DFT results

| crystal | system | functional | remark | result |
|---|---|---|---|---|
| MgAl2O4 glass | one H2 molecule | PBE0-D3(BJ) on r²SCAN+rVV10 geometries | not checked against measurements; a learned potential made the glass | dissolution energy at the most favourable site (referenced to the free gas, negative for binding, 5-cell median) 0.07 eV |
| amorphous Zr2Al2O7 | one N2 molecule | rev-vdW-DF2 on r²SCAN+rVV10 geometries | not checked against measurements; a learned potential made the glass; for the intact gas, which may also react with the glass | dissolution energy at the most favourable site (referenced to the free gas, negative for binding, 5-cell median) 1.14 eV |
| amorphous MgSiO3 | one Kr atom | PBE0-D3(BJ) on r²SCAN+rVV10 geometries | not checked against measurements; a learned potential made the glass; in some cells counted from a lower form of the glass | dissolution energy at the most favourable site (referenced to the free gas, negative for binding, 5-cell median) 0.61 eV |
| HfAl2O5 glass | one H2 molecule | r²SCAN+rVV10 | not checked against measurements; a learned potential made the glass; for the intact gas, which may also react with the glass | dissolution energy at the most favourable site (referenced to the free gas, negative for binding, 5-cell median) 0.24 eV; zero-point-corrected solution energy at the lowest-energy site (gas-phase reference, negative when bound, median over 5 cells) 0.42 eV |
| amorphous WO3 | one N2 molecule | rev-vdW-DF2 on r²SCAN+rVV10 geometries | not checked against measurements; a learned potential made the glass; its cells are open ones, with large voids; in some cells counted from a lower form of the glass | dissolution energy at the most favourable site (referenced to the free gas, negative for binding, 3-cell median) -0.26 eV |
| Ga2O3 glass | one N2 molecule | r²SCAN on r²SCAN+rVV10 geometries | not checked against measurements; a learned potential made the glass | dissolution energy at the most favourable site (referenced to the free gas, negative for binding, 5-cell median) 1.24 eV |
| amorphous SiO2 of ordinary density, built by bond switching | one Xe atom | rev-vdW-DF2 on r²SCAN+rVV10 geometries | not checked against measurements; the glass is a bond-switching model | dissolution energy at the most favourable site (referenced to the free gas, negative for binding, 5-cell median) -0.21 eV |
| SiOₓ glass (x = 1.5, simulated as Si44O66) | one triplet O2 molecule | r²SCAN on r²SCAN+rVV10 geometries | not checked against measurements; the glass is a bond-switching model; the search can miss sites where the gas takes an electron or reacts | dissolution energy at the most favourable site (referenced to the free gas, negative for binding, 5-cell median) -0.09 eV |
| silicon-rich hydrogenated amorphous silicon nitride (SiN:H) with 13% H (modelled as Si52N56H16) | one NH3 molecule | PBE0-D3(BJ) on r²SCAN+rVV10 geometries | not checked against measurements; the glass is a bond-switching model; for the intact gas, which may also react with the glass | dissolution energy at the most favourable site (referenced to the free gas, negative for binding, 5-cell median) -0.65 eV |